Computed values

According to HSE06, Rb$_{6}$H$_{4}$ClF (C2/m, No. 12) has a formation energy of -0.90 eV per atom.
At the r²SCAN level, C$_{7}$H$_{10}$O$_{5}$ (P1, No. 1) (remark: doubtful: it includes the strain energy of another functional's geometry) shows a formation energy of -0.52 eV per atom.
At the PET-OMat-S (machine-learned potential) level, Ta$_{5}$W$_{4}$ (P$\bar{3}$m1, No. 164) shows a formation energy of -0.09 eV per atom.
At the r²SCAN level, Ti2Mn2Co2AlGe (P-4m2) (remark: doubtful) shows a formation energy of -0.33 eV per atom.
At the PET-OMAD-S (machine-learned potential) level, ordered Sr$_{0.5}$Ca$_{0.5}$Te$_{2}$ (P4/nbm, No. 125) shows a formation energy of -1.12 eV per atom.
In experiments on CaTiO3 (Pnma), the formation enthalpy is -1660.6 kJ/mol, or -3.4422 eV/atom (298 K). According to PBEsol, cubic CaTiO$_{3}$ has a formation energy of -3.22 eV per atom.
According to PBEsol, HfTiNbN$_{3}$ (P3m1, No. 156) has a formation energy of -1.65 eV per atom.
According to r²SCAN, MgSc$_{2}$Se$_{4}$ (P$\bar{4}$2m, No. 111) has a formation energy of -1.59 eV per atom.
At the PBEsol level, Pd$_{2}$SiGe$_{2}$ (R3m, No. 160) shows a formation energy of 0.15 eV per atom.
At the MACE-MPA-0 (machine-learned potential) level, TiCoCu (Cmcm) shows a formation energy of -0.26 eV per atom.
At the r²SCAN level, MgZrCu (P4/nmm, No. 129) shows a formation energy of -0.11 eV per atom.
According to r²SCAN, CsLaCdSe$_{3}$ (Cmcm, No. 63) has a formation energy of -1.67 eV per atom.
At the PBEsol level, Pt$_{2}$Cu$_{2}$Al (R$\bar{3}$m, No. 166) shows a formation energy of -0.13 eV per atom.
According to rev-vdW-DF2, NbPtSe2Te2 (P-3m1) has a formation energy of -0.39 eV per atom.
According to PET-OMat-S (machine-learned potential), Cd$_{2}$Mg$_{4}$S$_{5}$Se (P3m1, No. 156) has a formation energy of -1.14 eV per atom.
At the r²SCAN level, Pb2MgZnS4 (Pm) shows a formation energy of -0.91 eV per atom.
At the r²SCAN level, Hg$_{2}$Be$_{3}$S$_{4}$Se (I$\bar{4}$m2, No. 119) shows a formation energy of -0.69 eV per atom.
According to r²SCAN, LaIn2BiTe4 (P2/m) has a formation energy of -0.75 eV per atom.
At the r²SCAN level, Cs$_{2}$GeF$_{6}$ (Fm$\bar{3}$m, No. 225) shows a formation energy of -3.01 eV per atom.
According to HSE06, CoAgSb$_{6}$ (R$\bar{3}$, No. 148) has a formation energy of 0.15 eV per atom.
According to rMS-RPBEl, HfMoZr$_{2}$Si$_{4}$ (Pmmm, No. 47) (remark: doubtful: it includes the strain energy of another functional's geometry) has a formation energy of -0.36 eV per atom.
According to MACE-MPA-0 (machine-learned potential), NaAgRuCl$_{6}$ (P312, No. 149) has a formation energy of -0.89 eV per atom.
According to HSE06, Fe$_{9}$Al$_{2}$Ge (P$\bar{3}$m1, No. 164) has a formation energy of -0.14 eV per atom.
According to TM, CaMgO4 (R-3) (P-1 order with 50% unlike pairs) (remark: doubtful: it includes the strain energy of another functional's geometry) has a formation energy of -1.89 eV per atom.